{"compound": "amorphous Ta95Ge5 oxide", "method": "r2SCAN+rVV10", "remark": "a learned potential made the glass", "harmonic heat capacity (500 K) [J/(g K)]": 0.353, "harmonic heat capacity (600 K) [J/(g K)]": 0.366}
{"compound": "glassy In0.77Sn0.17Ga0.06Ox", "method": "r2SCAN+rVV10", "remark": "a learned potential made the glass", "harmonic heat capacity (500 K) [J/(g K)]": 0.424, "harmonic heat capacity (600 K) [J/(g K)]": 0.436}
{"compound": "glassy Zn0.74Mg0.15Zr0.11O1.11", "method": "r2SCAN+rVV10", "remark": "a learned potential made the glass", "harmonic heat capacity (500 K) [J/(g K)]": 0.602, "harmonic heat capacity (600 K) [J/(g K)]": 0.618}
{"compound": "glassy Ta0.59Al0.28Bi0.13O2.09", "method": "r2SCAN+rVV10", "remark": "a learned potential made the glass", "harmonic heat capacity (500 K) [J/(g K)]": 0.384, "harmonic heat capacity (600 K) [J/(g K)]": 0.399}
{"compound": "glassy silicon zirconium oxynitride (Zr/(Si+Zr) = 0.25, N/(N+O) = 0.4)", "method": "r2SCAN+rVV10", "remark": "a learned potential made the glass", "harmonic heat capacity (500 K) [J/(g K)]": 0.772, "harmonic heat capacity (600 K) [J/(g K)]": 0.819}
{"compound": "melt-quenched amorphous Ca–Zr–Mg (70 at.% Ca, 20 at.% Zr and 10 at.% Mg)", "method": "r2SCAN meta-GGA", "remark": "a learned potential made the glass; the alloy has partly unmixed", "harmonic heat capacity (500 K) [J/(g K)]": 0.505, "harmonic heat capacity (600 K) [J/(g K)]": 0.507}
{"compound": "glassy Ge0.2Sb0.12Se0.68", "method": "r2SCAN+rVV10", "remark": "a learned potential made the glass", "harmonic heat capacity (100 K) [J/(g K)]": 0.210, "harmonic heat capacity (150 K) [J/(g K)]": 0.249, "harmonic heat capacity (200 K) [J/(g K)]": 0.269, "harmonic heat capacity (250 K) [J/(g K)]": 0.279, "harmonic heat capacity (300 K) [J/(g K)]": 0.286, "harmonic heat capacity (400 K) [J/(g K)]": 0.292}
{"compound": "glassy silicon magnesium oxynitride (Mg/(Si+Mg) = 0.32, N/(N+O) = 0.48)", "method": "r2SCAN+rVV10", "remark": "a learned potential made the glass", "harmonic heat capacity (100 K) [J/(g K)]": 0.226, "harmonic heat capacity (150 K) [J/(g K)]": 0.393, "harmonic heat capacity (200 K) [J/(g K)]": 0.538, "harmonic heat capacity (250 K) [J/(g K)]": 0.659, "harmonic heat capacity (300 K) [J/(g K)]": 0.758, "harmonic heat capacity (400 K) [J/(g K)]": 0.903}